With r2SCAN ΔSCF on r2SCAN+rVV10 geometries, we obtain for an F atom (bonded to Ti; one of 3 alike) of intact adsorbed TiF4 on amorphous Al2O3 with 7.2 OH per nm² (coverage 0.90 per nm²) (remark: its lab check passed, but had no case like this; one small patch, and a learned potential made the glass; the surface is metastable, as it has a lower form; partly dissociated, with a bond stretched by over 18%; a bond of the surface opens) a core-level F 1s binding energy (from the vacuum level of the adsorbate-free surface, calibrated to one measured line) of 689.23 eV. Calculations on an F atom (in F3Si; bonded to Si; one of 2 alike) of reacted SiF4 (split into F3Si (on Hf and O) and F (on Hf)) on bare monoclinic HfO2(-111) (coverage 0.76 per nm²) with PBEsol ΔSCF on r2SCAN+rVV10 geometries (remark: its lab check passed, but had no case like this; other products may be lower) yield a core-level F 1s binding energy (from the vacuum level of the adsorbate-free surface, calibrated to one measured line) of 692.65 eV.